Calculated properties

Within GGA-PBEsol, the (0001) face of A-type Sc2O3 (film thickness 11.1 Å) is found to have a mean nearest-neighbour (NN) spacing of 2.105 Å, a geometric slab thickness excluding atomic radii of 9.617 Å and a shortest interatomic distance d_min of 2.026 Å.
Within GGA-PBEsol, neutral interstitial platinum in vacancy-ordered double perovskite PtCs2I6 (supercell of 36 atoms) is found to have a calculated E_gap (HOMO-LUMO) of 0.000 eV.
The (100) surface of HfVNiSi2 in I-4m2 (7.5 Å film) was studied in GGA-PBE, where its vacuum work function equals 4.33 eV.
Within r2SCAN+rVV10, TiVMo2S8 in P-1 is found to have a mean density of states in a window of roughly ±0.4 eV centred on E_F of 0.504 states/eV per atom, a spin polarisation near the Fermi level of 4.23 % and a maximum local spin moment of 1.047 μ_B.
Within PET-MAD-S 1.6 (machine-learned potential), the (111) face of α-Cr (film thickness 6.5 Å) is found to have an E_surf of 3.93 J/m2. Measurements on Cr (bcc, Im-3m) find a mean surface energy of 2.32 J/m² (value for 0 K).
Within MACE-MPA-0 (machine-learned potential), a neutral nitrogen vacancy defect in orthorhombic In3NPAs in Imm2 (vs. pure elements, 30 atoms/cell) is found to have an energy of formation of 0.24 eV.
Within GGA-PBE, the (100) surface of TiTaGeSi3 in C2 (8.5 Å film) is found to have a mean density of states in a window of roughly ±0.2 eV centred on E_F of 0.533 states/eV per atom.
The (110) face of tetragonal TeSe in P4/mmm (film thickness 11.6 Å) was studied in GGA-PBE, where its E_surf equals 0.10 J/m2.
Within r²SCAN, a (0001) slab of Ni (approximately 12 Å thick) is found to have a vacuum work function of 4.92 eV.
Within GGA-PBEsol, monoclinic CuF2 is found to have a mean density of states in a window of roughly ±0.2 eV centred on E_F of 0.853 states/eV per atom.
Within r²SCAN, the (11-20) face of Ti2CSn MAX phase (film thickness 6.3 Å) is found to have a mean density of states in a window of roughly ±0.2 eV centred on E_F of 0.789 states/eV per atom.
triclinic ordered YSc0.5Al2.5N4 in P1 was studied in MACE-MPA-0 (machine-learned potential), where its G_H equals 66.96 GPa, its aggregate Young's modulus Y (VRH) equals 157.6 GPa, its highest Γ-point phonon frequency of the simulation cell equals 689.3 cm⁻¹, its ΔE_mix vs. C2/m YSc3N4 and C2/m YAl3N4 equals 29.15 meV per atom, its Poisson's ratio ν_H in the Hill approximation equals 0.177 and its isotropic aggregate V_P equals 6.367 km s⁻¹.